crystal & space group & method & result & experiment \\
\hline
SrCdSnGeO6 & R3 & HSE06 & computed smallest direct band-gap energy Eg,dir 3.67 eV; computed band gap including spin-orbit coupling 3.61 eV; density 6.27 g/cm^3; energy relative to the most stable decomposition products 101 meV/atom & - \\
orthorhombic CsCuTe2S2 & P212121, orthorhombic & HSE06 & computed smallest direct band-gap energy Eg,dir 1.71 eV; computed band gap including spin-orbit coupling 1.67 eV & - \\
O3-sodium cobalt oxide & R-3m, rhombohedral & HSE06 & computed smallest direct band-gap energy Eg,dir 4.23 eV & - \\
monoclinic RbTlZn3O4 & C2, monoclinic & r2SCAN & computed smallest direct band-gap energy Eg,dir 2.77 eV & - \\
β-HfB2O5 & - & HSE06 & computed smallest direct band-gap energy Eg,dir 6.43 eV & - \\
CaZnP2 & P21/m & HSE06 & computed smallest direct band-gap energy Eg,dir 0.75 eV & - \\
monoclinic RuBi2Sb2I2 & Cm, monoclinic & HSE06 & computed smallest direct band-gap energy Eg,dir 1.09 eV & - \\
MoNO2F5 & P1 & r2SCANh & computed smallest direct band-gap energy Eg,dir 4.90 eV; density 3.00 g/cm^3; energy relative to the most stable decomposition products 23 meV/atom & - \\
CaGa2P2 & R-3m & HSE06+D3 & computed smallest direct band-gap energy Eg,dir 1.67 eV; density 3.98 g/cm^3; energy relative to the most stable decomposition products -29 meV/atom & CaGa2P2 (hexagonal, P63/mmc): density = 3.853 g/cm³ (single crystal, 200 K, X-ray density) \\
cubic magnesium iodate & Pa-3, cubic & r2SCAN & computed smallest direct band-gap energy Eg,dir 4.18 eV & - \\
tetragonal strontium carbodiimide & I4/mcm, tetragonal & r2SCANh & computed smallest direct band-gap energy Eg,dir 4.41 eV; computed band gap including spin-orbit coupling 4.23 eV; density 3.81 g/cm^3; energy relative to the most stable decomposition products 30 meV/atom & - \\
tetragonal calcium dioxide & I41/acd, tetragonal & HSE06 & computed smallest direct band-gap energy Eg,dir 5.17 eV & - \\
monoclinic copper(II) oxide & P2/m, monoclinic & r2SCAN+U & computed smallest direct band-gap energy Eg,dir 1.21 eV & - \\
triclinic BNSO5F2 & P1, triclinic & HSE06 & computed smallest direct band-gap energy Eg,dir 3.37 eV & - \\
orthorhombic InAlF4 & Ima2, orthorhombic & PBE0 & computed smallest direct band-gap energy Eg,dir 4.40 eV; density 4.26 g/cm^3; energy relative to the most stable decomposition products 23 meV/atom & - \\
GeSiAs2 & Pnma & r2SCAN+rVV10 & computed smallest direct band-gap energy Eg,dir 0.30 eV & - \\